Calculated properties

Crystal; Case; Method; Remark; Transition level above valence band of amorphous InGaZnO4 (+1/0) [eV]
N_O with added H near the a-SiO2/a-InGaZnO4 interface; within non-crystalline InGaZnO4, 3.0 Å from interface no. 1; TASK; "one site in one model; a metastable level in HSE06; the glass itself may hold the carrier; the passivant doesn't stay bonded at the defect; the same calculation in HSE06 missed its lab check"; 0.71